When a sheet of 1T-TiSe2 (P-3m1) (2 layers) is calculated with PBE+D3(BJ), the workfunction is 5.33 eV.